DFT results

Compound	Space group	Functional	Formation energy [eV per atom]
Y3WN5	#166	r²SCAN	-1.46